Calculated properties

a single Ru adatom on Au(111) | r2SCAN+rVV10 (remark: this method missed its lab check on metal adatoms) | adsorption energy from the free atom (negative if bound) -3.263 eV
a single Ru adatom on Mo(110) under 3% of biaxial compression | PBEsol (remark: the same calculation in r2SCAN+rVV10 missed its lab check on metal adatoms) | adsorption energy from the free atom (negative if bound) -7.175 eV
a single Cl adatom on graphene | rev-vdW-DF2 (remark: not checked against measurements) | adsorption energy from the free atom (negative if bound) -1.010 eV
B monomer on Ir(111) | PBEsol (remark: not checked against measurements) | adsorption energy from the free atom (negative if bound) -6.930 eV
a single Mo adatom on W(110) with Ge in a quarter of its top layer | PBEsol (remark: the same calculation in r2SCAN+rVV10 missed its lab check on metal adatoms; the adatom is metastable, as it's lower once it enters or rearranges the surface; the added element's arrangement is assumed) | adsorption energy from the free atom (negative if bound) -5.406 eV
single silicon adatom on the clean (001) face of tetragonal W2N isostructural with β-Mo2N | rev-vdW-DF2 (remark: not checked against measurements; the surface is metastable, as it has a lower form) | adsorption energy from the free atom (negative if bound) -5.857 eV
single Co adatom on C-covered Ru(0001) (θ_C = 0.25 ML) | r2SCAN+rVV10 (remark: this method missed its lab check on metal adatoms; the added element's arrangement is assumed) | adsorption energy from the free atom (negative if bound) -4.022 eV
one adsorbed Ir atom on the bare (100) surface of TiN | RPBE (remark: the same calculation in r2SCAN+rVV10 missed its lab check on metal adatoms; the program warned about an electronic state) | adsorption energy from the free atom (negative if bound) -3.895 eV
single adatom of W on Ta(110) with one quarter of its top-layer sites taken by In | RPBE (remark: the same calculation in r2SCAN+rVV10 missed its lab check on metal adatoms; the added element's arrangement is assumed) | adsorption energy from the free atom (negative if bound) -5.494 eV
single Cu adatom on Cu(100) with 25% of the surface-layer atoms replaced by Sb | r2SCAN+rVV10 (remark: this method missed its lab check on metal adatoms; the adatom is metastable, as it's lower once it enters or rearranges the surface; the added element's arrangement is assumed) | adsorption energy from the free atom (negative if bound) -2.904 eV
a single Cl adatom on bare AlN(10-10) | PBEsol (remark: not checked against measurements) | adsorption energy from the free atom (negative if bound) -2.997 eV
single Cu adatom on 1L-MoS2 | rev-vdW-DF2 (remark: the same calculation in r2SCAN+rVV10 missed its lab check on metal adatoms) | adsorption energy from the free atom (negative if bound) -1.400 eV
one F adatom on pristine θ-TaN(0001) with Ta termination | rev-vdW-DF2 (remark: not checked against measurements) | adsorption energy from the free atom (negative if bound) -6.066 eV
Cu monomer on Zr(0001) | RPBE (remark: the same calculation in r2SCAN+rVV10 missed its lab check on metal adatoms; the program warned about an electronic state; the slab's magnetism may be an artefact) | adsorption energy from the free atom (negative if bound) -3.085 eV
one adsorbed In atom on the bare (110) surface of InAs | r2SCAN+rVV10 (remark: this method missed its lab check on metal adatoms) | adsorption energy from the free atom (negative if bound) -2.036 eV
single adatom of Ru on Co(0001) with one quarter of its top-layer sites taken by Bi | r2SCAN+rVV10 (remark: this method missed its lab check on metal adatoms; the adatom is metastable, as it's lower once it enters or rearranges the surface; the added element's arrangement is assumed) | adsorption energy from the free atom (negative if bound) -4.568 eV
one adsorbed Co atom on the bare (110) surface of GaAs | PBEsol (remark: the same calculation in r2SCAN+rVV10 missed its lab check on metal adatoms; it lies within the top layers, so is no ordinary adatom) | adsorption energy from the free atom (negative if bound) -4.026 eV
individual Zn adatom on a bare (-111)-oriented monoclinic ZrO2 substrate | rev-vdW-DF2 (remark: the same calculation in r2SCAN+rVV10 missed its lab check on metal adatoms) | adsorption energy from the free atom (negative if bound) -0.239 eV
Co monomer on Ag(111) | r2SCAN+rVV10 (remark: this method missed its lab check on metal adatoms) | adsorption energy from the free atom (negative if bound) -2.605 eV
isolated Ir adatom on Rh(111) under 3% biaxial tensile strain | PBEsol (remark: the same calculation in r2SCAN+rVV10 missed its lab check on metal adatoms; functionals disagree on its spin) | adsorption energy from the free atom (negative if bound) -6.314 eV
a single Ge adatom on bare Si(100), with buckled dimers (p(2×2)) | rev-vdW-DF2 (remark: not checked against measurements; probably depends on the cell's size) | adsorption energy from the free atom (negative if bound) -3.624 eV
a single S adatom on Pt(111) | RPBE (remark: not checked against measurements) | adsorption energy from the free atom (negative if bound) -4.672 eV
single Co adatom on bare α-quartz SiO2(0001), closed by siloxane bridges | rev-vdW-DF2 (remark: the same calculation in r2SCAN+rVV10 missed its lab check on metal adatoms) | adsorption energy from the free atom (negative if bound) -0.207 eV
Mo monomer on Al(110) | RPBE (remark: the same calculation in r2SCAN+rVV10 missed its lab check on metal adatoms; the adatom is metastable, as it's lower once it enters or rearranges the surface) | adsorption energy from the free atom (negative if bound) -4.309 eV
a single Ru adatom on monolayer 1T-HfS2 | rev-vdW-DF2 (remark: the same calculation in r2SCAN+rVV10 missed its lab check on metal adatoms) | adsorption energy from the free atom (negative if bound) -4.915 eV
N monomer on Fe(100) | r2SCAN+rVV10 (remark: not checked against measurements) | adsorption energy from the free atom (negative if bound) -6.356 eV
a single Ni adatom on Ni(110) | r2SCAN+rVV10 (remark: this method missed its lab check on metal adatoms) | adsorption energy from the free atom (negative if bound) -4.171 eV
a single Mo adatom on bare MgO(100) | r2SCAN+rVV10 (remark: this method missed its lab check on metal adatoms) | adsorption energy from the free atom (negative if bound) -0.637 eV
one adsorbed Mn atom on the bare (10-10) surface of GaN | r2SCAN+rVV10 (remark: this method missed its lab check on metal adatoms) | adsorption energy from the free atom (negative if bound) -2.509 eV